| Compound | Symmetry | Theory | Result |
|---|---|---|---|
| PuRuB2 | Pnma, orthorhombic | DFT (r2SCAN) | ρ × λ (worst axis) 58.9 ×10⁻¹⁶ Ω m²; spin polarization of the current -23 % |
| MgTi5Co4 | P4/mmm, tetragonal | DFT (r2SCAN) | ρ × λ (worst axis) 417 ×10⁻¹⁶ Ω m² |
| CoIr2Al3 | P4/mmm, tetragonal | DFT (r2SCAN) | ρ × λ (worst axis) 42.4 ×10⁻¹⁶ Ω m² |
| ScNi4P2 | P42/mnm | DFT (r2SCAN) | ρ × λ (worst axis) 19.3 ×10⁻¹⁶ Ω m² |
| Y6Ag2C | P21/c, monoclinic | DFT (r2SCAN) | ρ × λ (worst axis) 36.4 ×10⁻¹⁶ Ω m² |
| CaAgIn6 | P4/mmm, tetragonal | DFT (r2SCAN) | ρ × λ (worst axis) 20.3 ×10⁻¹⁶ Ω m² |
| La4RhAsTe2 | P2/m, monoclinic | r2SCAN+rVV10 | ρ × λ (worst axis) 52.6 ×10⁻¹⁶ Ω m²; spin polarization of the current 1 % |
| Sr2GaSi3 | Pmm2, orthorhombic | DFT (r2SCAN) | ρ × λ (worst axis) 34.6 ×10⁻¹⁶ Ω m² |
| IrPt | R-3m, rhombohedral | DFT (r2SCAN) | ρ × λ (worst axis) 6.14 ×10⁻¹⁶ Ω m² |
| Mg7Bi5 | C2/m, monoclinic | r2SCAN+rVV10 | ρ × λ (worst axis) 612 ×10⁻¹⁶ Ω m² |
| Ca2Ag4ZnAl3 | P-4m2, tetragonal | DFT (r2SCAN) | ρ × λ (worst axis) 14.3 ×10⁻¹⁶ Ω m² |
| Hf3Pt2Al4 | C2/m | DFT (r2SCAN) | ρ × λ (worst axis) 25.7 ×10⁻¹⁶ Ω m² |
| Ga4BiSb2Te | I-42m | r2SCAN+rVV10 | ρ × λ (worst axis) 32.9 ×10⁻¹⁶ Ω m² |
| Y5Te4S | I4/mmm, tetragonal | r2SCAN+rVV10 | ρ × λ (worst axis) 265 ×10⁻¹⁶ Ω m² |
| Sr2AgGe2 | C2/m, monoclinic | DFT (r2SCAN) | ρ × λ (worst axis) 77.3 ×10⁻¹⁶ Ω m² |
| Mg4Ni5Bi4 | R3m, rhombohedral | DFT (r2SCAN) | ρ × λ (worst axis) 27.1 ×10⁻¹⁶ Ω m² |